DFT results

compound; symmetry; functional; computed least direct gap [eV]
K2Zn13Se14; P-4m2; HSE; 2.24